r2SCAN meta-GGA predicts that trigonal Be$_{7}$H$_{12}$F$_{2}$ (space group P3$_{2}$, no. 145) has a bulk modulus B$_{0}$ of 28 GPa.